First-principles data

r2SCAN + transition-state theory with r2SCAN vibrations predicts that the Cu adatom on fcc Cu(210) (ideal cut) (remark: this method missed its lab check; this ideal face wouldn't be stable in equilibrium) has a base-10 logarithm of the defect diffusion coefficient (cm²/s) across [001] at 300 °C of -8.9. PBEsol + transition-state theory with r2SCAN vibrations gives the V_Mo defect in Al8 Mo3 [C2/m] (unit cell angle β = 101°) (remark: the same calculation in r2SCAN missed its lab check on diffusion in compounds; a lower path may exist) a log10 Dd ∥ b (defect diffusivity in cm²/s, T = 300 °C) of -32.2. RPBE + transition-state theory with r2SCAN vibrations gives the Al vacancy on Al/Au-terminated P21/m AuAl(10-1) (ideal cut, lowest-energy termination, cell with β = 92°) (remark: the same calculation in r2SCAN missed its lab check on pure metals' adatoms; a lower path may exist; a lower form of the defect may exist; may depend on the cell's size; this ideal face wouldn't be stable in equilibrium) a log₁₀(D∥ / cm² s⁻¹) of the defect at 300 °C, parallel to [010] of -5.4, a log10 of the surface diffusion coefficient for mass transport times layer thickness, δD_s in cm³/s, at 100 °C along [010] for the stoichiometric crystal of -21.9, a log10 of the surface diffusion coefficient for mass transport times layer thickness, δD_s in cm³/s, at 300 °C along [010] for the stoichiometric crystal of -17.6 and a log10 of the surface diffusion coefficient for mass transport times layer thickness, δD_s in cm³/s, at 400 °C along [010] for the stoichiometric crystal of -16.4. RPBE + transition-state theory with r2SCAN vibrations gives the Rh adatom on Rh/Si-terminated B20 RhSi(100) (ideal cut, lowest-energy termination) (remark: the same calculation in r2SCAN missed its lab check on pure metals' adatoms; a lower path may exist) a log₁₀ defect diffusivity (cm²/s) at 300 °C along the slower of two perpendicular in-plane axes of -14.2, a log10 of the surface mass-transport diffusion coefficient times surface layer thickness (δD_s, cm³/s) at 100 °C, slower of two perpendicular in-plane axes, stoichiometric crystal of -42.9, a log10 of the surface mass-transport diffusion coefficient times surface layer thickness (δD_s, cm³/s) at 300 °C, slower of two perpendicular in-plane axes, stoichiometric crystal of -31.5 and a log10 of the surface mass-transport diffusion coefficient times surface layer thickness (δD_s, cm³/s) at 400 °C, slower of two perpendicular in-plane axes, stoichiometric crystal of -28.3. r2SCAN + transition-state theory with r2SCAN vibrations predicts that the V_Ti defect in Si2 Ti1 [Fddd] (axes labelled so that c > b > a) (remark: this method missed its lab check on diffusion in compounds) has a log10(D_defect,a / cm² s⁻¹) at 300 °C of -34.4. PBEsol + transition-state theory with r2SCAN vibrations predicts that the V_Si defect in Si1 Y1 [Cmcm] (remark: the same calculation in r2SCAN missed its lab check on diffusion in compounds; a lower path may exist) has a log10 Dd ∥ b (defect diffusivity in cm²/s, T = 300 °C) of -37.4. r2SCAN + transition-state theory with r2SCAN vibrations predicts that the Ru_i defect in Ru2 Si1 [Pnma] (remark: this method missed its lab check on diffusion in compounds; its lowest form is Ru on Si's site plus Si interstitial; a lower path may exist) has a log10(D_defect,a / cm² s⁻¹) at 300 °C of -12.0. RPBE + transition-state theory with r2SCAN vibrations predicts that the aluminum adatom on the aluminum-terminated (11-1) face of CuAl (C2/m) (reconstructed within the 1×1 surface cell to the lowest energy found, bulk cell angle β = 125°) (remark: the same calculation in r2SCAN missed its lab check on pure metals' adatoms; its lowest form is Al vacancy plus 2 × Al adatom; a lower form of the defect may exist; this form of the face wouldn't be stable in equilibrium; the path runs obliquely to this direction) has a log₁₀(D∥ / cm² s⁻¹) of the defect at 300 °C, parallel to [1-10] of -8.8. r2SCAN + transition-state theory with r2SCAN vibrations predicts that the Mo adatom on Mo/Si-terminated A15 Mo3Si(100) (most stable termination, unreconstructed) (remark: this method missed its lab check on pure metals' adatoms) has a log₁₀ defect diffusivity (cm²/s) at 300 °C along the slower of two perpendicular in-plane axes of -18.3, a log10 of the surface mass-transport diffusion coefficient times surface layer thickness (δD_s, cm³/s) at 100 °C, slower of two perpendicular in-plane axes, stoichiometric crystal of -52.1, a log10 of the surface mass-transport diffusion coefficient times surface layer thickness (δD_s, cm³/s) at 300 °C, slower of two perpendicular in-plane axes, stoichiometric crystal of -37.2 and a log10 of the surface mass-transport diffusion coefficient times surface layer thickness (δD_s, cm³/s) at 400 °C, slower of two perpendicular in-plane axes, stoichiometric crystal of -33.1. PBEsol + transition-state theory with r2SCAN vibrations gives the V_Al defect in Al6 Re1 [Cmcm] (remark: the same calculation in r2SCAN missed its lab check on diffusion in compounds) a log10 of the defect diffusion coefficient along the c axis in cm²/s at 300 °C of -5.5. RPBE + transition-state theory with r2SCAN vibrations gives the Rh adatom on CsCl-structured RhAl(211) with mixed Al–Rh termination (non-reconstructed surface) (remark: the same calculation in r2SCAN missed its lab check on pure metals' adatoms; this ideal face wouldn't be stable in equilibrium) a log₁₀(D∥ / cm² s⁻¹) of the defect at 300 °C, parallel to [01-1] of -18.5, a log10 of the surface diffusion coefficient for mass transport times layer thickness, δD_s in cm³/s, at 100 °C along [01-1] for the stoichiometric crystal of -48.5, a log10 of the surface diffusion coefficient for mass transport times layer thickness, δD_s in cm³/s, at 300 °C along [01-1] for the stoichiometric crystal of -34.4 and a log10 of the surface diffusion coefficient for mass transport times layer thickness, δD_s in cm³/s, at 400 °C along [01-1] for the stoichiometric crystal of -30.5. PBEsol + transition-state theory with r2SCAN vibrations gives Al_Li-V_Li pair in Al1 Li1 [Fd-3m] (remark: the same calculation in r2SCAN missed its lab check on diffusion in compounds) a base-10 logarithm of the defect diffusivity in cm²/s at 300 °C of -4.9. PBEsol + transition-state theory with r2SCAN vibrations predicts that V_Al-V_Lu divacancy in Al2 Lu1 [Fd-3m] (remark: the same calculation in r2SCAN missed its lab check on diffusion in compounds) has a base-10 logarithm of the defect diffusivity in cm²/s at 300 °C of -8.8. PBEsol + transition-state theory with r2SCAN vibrations predicts that the Si adatom on the Hf/Si-terminated C49-HfSi2(001) surface (non-reconstructed surface) (remark: the same calculation in r2SCAN missed its lab check on pure metals' adatoms; a lower path may exist; this ideal face wouldn't be stable in equilibrium) has a base-10 logarithm of the defect diffusion coefficient (cm²/s) across [100] at 300 °C of -15.6. r2SCAN + transition-state theory with r2SCAN vibrations predicts that the aluminum adatom on the aluminum-terminated (112) face of Al4Ca (I4/mmm) (most stable termination, unreconstructed) (remark: this method missed its lab check on pure metals' adatoms) has a base-10 logarithm of the defect diffusion coefficient (cm²/s) across [-110] at 300 °C of -9.4, a base-10 logarithm of the surface mass-transport coefficient δD in cm³ s⁻¹ across [-110] at 100 °C, stoichiometric material of -29.4, a base-10 logarithm of the surface mass-transport coefficient δD in cm³ s⁻¹ across [-110] at 300 °C, stoichiometric material of -22.4 and a base-10 logarithm of the surface mass-transport coefficient δD in cm³ s⁻¹ across [-110] at 400 °C, stoichiometric material of -20.4. PBEsol + transition-state theory with r2SCAN vibrations gives the Al adatom on Al/Sc-terminated C15 Al2Sc(110) (most stable termination, unreconstructed) (remark: the same calculation in r2SCAN missed its lab check on pure metals' adatoms; a lower path may exist; this ideal face wouldn't be stable in equilibrium) a base-10 logarithm of the defect diffusion coefficient (cm²/s) across [-110] at 300 °C of -17.2. r2SCAN + transition-state theory with r2SCAN vibrations predicts that the vacancy left by removing one Si atom from the Hf/Si-terminated (101) surface of CuAl2-type Hf2Si (most stable termination, unreconstructed) (remark: this method missed its lab check on pure metals' adatoms; uses lower magnetic states in which it wasn't relaxed; this ideal face wouldn't be stable in equilibrium) has a log₁₀(D∥ / cm² s⁻¹) of the defect at 300 °C, parallel to [-1-11] of -21.2, a log10 of the surface diffusion coefficient for mass transport times layer thickness, δD_s in cm³/s, at 100 °C along [-1-11] for the stoichiometric crystal of -60.9, a log10 of the surface diffusion coefficient for mass transport times layer thickness, δD_s in cm³/s, at 300 °C along [-1-11] for the stoichiometric crystal of -42.6 and a log10 of the surface diffusion coefficient for mass transport times layer thickness, δD_s in cm³/s, at 400 °C along [-1-11] for the stoichiometric crystal of -37.5. r2SCAN + transition-state theory with r2SCAN vibrations gives Al_Ti-V_Ti pair in Al3 Ti1 [I4/mmm] (tetragonal D0_22-ordered, space group I4/mmm (No. 139)) (remark: this method missed its lab check on diffusion in compounds) a log10 of the defect diffusion coefficient along the c axis in cm²/s at 300 °C of -38.4. PBEsol + transition-state theory with r2SCAN vibrations predicts that the V_Al defect in Al3 Ni5 [Cmmm] (with b the longer of the a and b axes) (remark: the same calculation in r2SCAN missed its lab check on diffusion in compounds) has a log10 of the defect diffusion coefficient along the c axis in cm²/s at 300 °C of -14.1. RPBE + transition-state theory with r2SCAN vibrations predicts that atomic Al(ads) on the Al/Zr-terminated (001) plane of CrB-type ZrAl (non-reconstructed surface) (remark: the same calculation in r2SCAN missed its lab check on pure metals' adatoms; no saddle was resolved above the path's highest minimum; the saddle point is unconfirmed; uses lower magnetic states in which it wasn't relaxed; this ideal face wouldn't be stable in equilibrium) has a log₁₀(D∥ / cm² s⁻¹) of the defect at 300 °C, parallel to [100] of -6.6. PBEsol + transition-state theory with r2SCAN vibrations gives Re_Al-V_Al pair in Al1 Re2 [I4/mmm] (remark: the same calculation in r2SCAN missed its lab check on diffusion in compounds) a log10 of the defect diffusivity in the basal plane in cm²/s at 300 °C of -31.2. RPBE + transition-state theory with r2SCAN vibrations gives the Os vacancy at the Si-terminated OsSi(111) surface (CsCl structure) (most stable termination, unreconstructed) (remark: the same calculation in r2SCAN missed its lab check on pure metals' adatoms; a lower path may exist; this ideal face wouldn't be stable in equilibrium) a lg D_defect (D in cm²/s, 300 °C) of -26.5, a log10 of the mass-transfer surface diffusivity δs·Ds in cm^3/s at 100 °C, stoichiometric composition of -57.0, a log10 of the mass-transfer surface diffusivity δs·Ds in cm^3/s at 300 °C, stoichiometric composition of -41.2 and a log10 of the mass-transfer surface diffusivity δs·Ds in cm^3/s at 400 °C, stoichiometric composition of -36.8. r2SCAN + transition-state theory with r2SCAN vibrations gives the Ni vacancy on Ni/Si-terminated δ-Ni2Si(101) (most stable termination, unreconstructed) (remark: this method missed its lab check on pure metals' adatoms) a base-10 logarithm of the defect diffusion coefficient (cm²/s) across [010] at 300 °C of -14.6, a base-10 logarithm of the surface mass-transport coefficient δD in cm³ s⁻¹ across [010] at 100 °C, stoichiometric material of -35.7, a base-10 logarithm of the surface mass-transport coefficient δD in cm³ s⁻¹ across [010] at 300 °C, stoichiometric material of -26.1 and a base-10 logarithm of the surface mass-transport coefficient δD in cm³ s⁻¹ across [010] at 400 °C, stoichiometric material of -23.4. r2SCAN + transition-state theory with r2SCAN vibrations predicts that Ni on Si's site paired with one Si vacancy in NiSi [Pnma] (remark: this method missed its lab check on diffusion in compounds; its lowest form is Ni vacancy plus 2 × Ni on Si's site; uses lower magnetic states in which it wasn't relaxed) has a log10 Dd ∥ b (defect diffusivity in cm²/s, T = 300 °C) of -9.3.